DFT results

compound	system	theory	Ga(central)–N(leaving) Wiberg index	IAO charge on the central Ga atom [e]	IAO partial charge of the leaving nitrogen atom [e]
the intermediate in the aqueous cleavage of the Ga-N bond of Ga(NH2)2(NH3)-NHGa(NH2)2(NH3) (a cluster model of GaN) by HF with H3O⁺	3 further explicit waters, etchant at 1 mol/L, its parts already together, a path on which the metal first binds the new group; at this point: with the bond whole and a new group other than water on the metal	ωB97M-V/SMD//B3LYP-D4	0.51	1.24	-0.91